Calculated properties

Formula & Symmetry & Case & Method & Remark & Result \\
\hline
HfO12Sn3Zn4 & No. 2 & - & LAK & doubtful & hole mass (harmonic mean over directions) 2.602 m_e \\
O10Sn3Zn2Zr & No. 8 & - & r²SCAN & doubtful & hole mass (harmonic mean over directions) 1.625 m_e \\
Ga5P3As2 & Imm2 & - & LDA & - & hole mass (harmonic mean over directions) 0.147 m_e \\
OSSb2Se & No. 12 & - & rVV10 & doubtful & hole mass (harmonic mean over directions) 0.574 m_e \\
In2O6SiSn & No. 157 & - & r²SCAN & - & hole mass (harmonic mean over directions) 0.988 m_e; median energy of the optical transitions 8.086 eV; energy of mixing from InSiO3 and InSnO3 in the P-31m structure -16.79 meV/atom \\
AlMg2O6Sb & No. 146 & - & r²SCAN & - & hole mass (harmonic mean over directions) 2.040 m_e \\
BiCl6CuTl & No. 5 & - & GGA-PBEsol & doubtful: the gap is so narrow that the bands may be inverted & hole mass (harmonic mean over directions) 1.160 m_e \\
Ca3Y3AsP2S3 & Cm & - & GGA-PBEsol & doubtful: the gap is so narrow that the bands may be inverted & hole mass (harmonic mean over directions) 0.387 m_e \\
BrClO6Tl2 & No. 160 & - & GGA-PBEsol & - & hole mass (harmonic mean over directions) 1.543 m_e; shear modulus (Hill average) 9.84 GPa; Young's modulus (Hill average) 25.14 GPa; elastic constant C11 43.80 GPa; elastic constant C12 18.31 GPa; elastic constant C13 13.02 GPa \\
Al5P3AsSb & R3m & - & r2SCAN+rVV10 & - & hole mass (harmonic mean over directions) 0.291 m_e \\
CMg6SiTe2 & No. 225 & - & LDA & - & hole mass (harmonic mean over directions) 0.243 m_e; shear modulus (Hill average) 35.56 GPa; Young's modulus (Hill average) 89.17 GPa; highest zone-centre vibration of the computed cell 580.5 cm⁻¹; Poisson's ratio (Hill average) 0.254; longitudinal speed of sound in a polycrystal 5.486 km/s \\
H3LiO2 & No. 12 & - & PBEsol+D3 & - & hole mass (harmonic mean over directions) 3.342 m_e \\
IrKSe2 & No. 166 & - & GGA-PBEsol & doubtful & hole mass (harmonic mean over directions) 0.797 m_e \\
GaSF & Pnnm & - & r²SCAN & - & hole mass (harmonic mean over directions) 1.255 m_e \\
BaBi2O4 & No. 166 & sheet, 1 layer & rVV10 & - & hole mass (harmonic mean over directions) 0.854 m_e \\
Cd3HgMgSeTe4 & No. 1 & - & GLLB-SC & - & hole mass (harmonic mean over directions) 0.245 m_e \\
CsRhSe2 & No. 160 & - & SCAN & - & hole mass (harmonic mean over directions) 1.218 m_e \\
Mg6S5Te & C222 & - & TPSS & doubtful & hole mass (harmonic mean over directions) 1.048 m_e \\
Al2As2K2O & No. 2 & - & GGA-PBEsol & doubtful & hole mass (harmonic mean over directions) 0.416 m_e \\
AlO3Si & No. 162 & - & TASK & - & hole mass (harmonic mean over directions) 1.010 m_e \\
Na3TaTe4 & No. 160 & - & GGA-PBEsol & - & hole mass (harmonic mean over directions) 0.399 m_e \\
HfPt2S2Se4 & No. 12 & sheet, 1 layer & GLLB-SC & - & hole mass (harmonic mean over directions) 0.690 m_e \\
MoO11Ta2W & No. 160 & sheet, 1 layer & optB88-vdW & doubtful & hole mass (harmonic mean over directions) 2.139 m_e \\
MgBi2Te4 & R-3m & sheet, 1 layer & r2SCAN+D3(BJ) & - & hole mass (harmonic mean over directions) 0.443 m_e \\
Ag2GeSTe2 & No. 36 & - & r²SCAN & doubtful: the gap is so narrow that the bands may be inverted & hole mass (harmonic mean over directions) 0.738 m_e \\
CaMgO16P4Sn2 & No. 12 & - & GGA-PBEsol & doubtful & hole mass (harmonic mean over directions) 2.033 m_e \\
ScAlCl6 & R3 & - & r2SCAN+D3(BJ) & doubtful & hole mass (harmonic mean over directions) 2.145 m_e \\
Br2HSr & No. 6 & - & GGA-PBEsol & - & hole mass (harmonic mean over directions) 3.810 m_e; shear modulus (Hill average) 11.48 GPa; Young's modulus (Hill average) 29.46 GPa; highest zone-centre vibration of the computed cell 4035 cm⁻¹; Poisson's ratio (Hill average) 0.283; longitudinal speed of sound in a polycrystal 3.051 km/s \\
CsPd2Rb3Se4 & No. 8 & - & vdW-DF-cx & doubtful & hole mass (harmonic mean over directions) 1.428 m_e \\
FInO3Se & No. 2 & - & WC & - & hole mass (harmonic mean over directions) 1.907 m_e \\
CuGaO4Sn2 & No. 12 & - & LDA & - & hole mass (harmonic mean over directions) 1.128 m_e \\
Ca4Mg2As2BiSb & Cm & - & GGA-PBEsol & - & hole mass (harmonic mean over directions) 0.428 m_e; energy of mixing from Ca2MgAsSb and Ca2MgAsBi in the Cmc21 structure 0.682 meV/atom \\